{"compound": "Mo2ReB2", "space_group": "P4/mbm", "method": "DFT-r2SCAN", "energy of formation [eV per atom]": -0.35}
{"compound": "Ti3B4Sb", "space_group": "P-6m2", "method": "DFT-PBEsol", "resistivity at 300 K of a square wire 8 nm wide [μΩ cm]": 26.7}
{"compound": "ordered Mg0.5Zn0.5GeAs2", "space_group": "I-4", "method": "DD-RSH-CAM with spin-orbit coupling", "theoretical band gap [eV]": 1.30}
{"compound": "LaIrB", "space_group": "Cmce", "method": "DFT-r2SCAN", "volume [Å³ per atom]": 19.1}
{"compound": "KTaH3", "space_group": "Pm-3m", "method": "DFT-r2SCAN", "density [g/cm³]": 5.86, "energy above competing phases [meV/atom]": 351}
{"compound": "LuRh3B", "space_group": "Pm-3m", "method": "r2SCAN+rVV10, from the optical spectrum", "plasma energy of the free electrons [eV]": 3.65}
{"compound": "BeNH", "space_group": "P4/nmm", "system": "temperature: 300, carriers: electrons, doping: 19", "method": "r2SCAN's bands with HSE06's correction to the gap (without spin-orbit coupling)", "theoretical band gap of the bands used [eV]": 4.63}
{"compound": "CsNa2NbS4", "space_group": "I-42m", "method": "at 0 K, r2SCAN+rVV10", "largest clamped Pockels coefficient r [pm/V]": 4.62, "largest clamped n³r [pm/V]": 33.3, "clamped n³r over the permittivity along the field in the best direction [pm/V]": 4.03}
{"compound": "LiAl(BF4)F3", "space_group": "R3", "method": "r2SCAN+rVV10", "density [g/cm³]": 2.28, "energy above competing phases [meV/atom]": 166, "cohesive energy [eV/atom]": 5.11}
{"compound": "CrSiP", "space_group": "C2/m", "method": "DFT-r2SCAN", "volume [Å³ per atom]": 13.0}
{"compound": "MgNiAs", "space_group": "P4/nmm", "method": "DFT-r2SCAN", "energy of formation [eV per atom]": -0.52}
{"compound": "Li4BN2Cl", "space_group": "P4/mmm", "method": "DFT-r2SCAN", "energy of formation [eV per atom]": -1.21}